DFT results

Formula  Symmetry  Theory  Volume per atom [Å3/atom]
C8N4S6  P-1  r2SCAN+D4  17